DFT results

a-SiO2 with F at an areal density of 4.1 × 10¹⁴ cm⁻², etch step (*O)SiF3 + HF(g) → *OH + SiF4(g) (HF breaking the last Si-O back bond; once the site has reacted with 2 HF), scission of the 1.60 Å bond at the Si with starting bonds Si-F 1.56, 1.57, 1.57 Å and Si-O 1.60 Å, in-plane cell area 1.45 nm²; RPBE//r2SCAN+rVV10 (remark: r2SCAN+rVV10 missed its lab check on barriers; one patch of a glass that a learned potential made; one site of one small amorphous model; the surface is metastable, as it has a lower form); intrinsic activation barrier (referenced to the adsorbed reactants) 1.52 eV; E(TS) − E(separated reactants) 1.32 eV; ΔE‡_rev (adsorbed products → TS) 1.38 eV